Calculated properties

Si2CGe (I-42d) by PBEsol → lowest q = 0 optical phonon frequency ν_opt (minus sign if imaginary) 143.7 1/cm
CuPt-ordered In0.5Al0.5P (R3m) by GFN1-xTB (tight binding) → lowest q = 0 optical phonon frequency ν_opt (minus sign if imaginary) 52.21 1/cm
Li2MgZrO4 (I-4m2), +1.6% strain along [001], no Poisson relaxation by PBEsol → lowest q = 0 optical phonon frequency ν_opt (minus sign if imaginary) -92.10 1/cm, relative permittivity ε_r (electronic contribution, averaged over directions) 4.022, zero-frequency electronic refractive index (directional average) 2.006, birefringence Δn (n_e − n_o) 0.034
Al2NP (P3m1), (0001)-plane biaxial strain: -1.2% by PBEsol → lowest q = 0 optical phonon frequency ν_opt (minus sign if imaginary) 144.2 1/cm
Sr2ScBiO6 (C2/c) by SevenNet-l3i5+D3(BJ) (machine-learned potential) → lowest q = 0 optical phonon frequency ν_opt (minus sign if imaginary) -91.88 1/cm
HfSe2, 2D form by PBE → lowest q = 0 optical phonon frequency ν_opt (minus sign if imaginary) 90.74 1/cm
cubic Ag2O (Pn-3m), [110] axis strained uniaxially by +1.5% by PET-MAD-S 1.6 (machine-learned potential) → lowest q = 0 optical phonon frequency ν_opt (minus sign if imaginary) 38.82 1/cm
hcp Fe (P63/mmc) by EAM (force field) → lowest q = 0 optical phonon frequency ν_opt (minus sign if imaginary) 88.85 1/cm